First-principles data

Within hybrid DFT (HSE06), Zn in place of Al or Ga at the interface of Al0.5Ga0.5As on GaAs(001) (1.56×10¹⁴ per cm²) is found to have an E(solute at interface) − E(solute in bulk GaAs) of 0.03 eV, an E(solute at interface) − E(solute in bulk Al₀.₅Ga₀.₅As) of -0.12 eV and a dopant energy in bulk Al₀.₅Ga₀.₅As relative to bulk GaAs of 0.15 eV.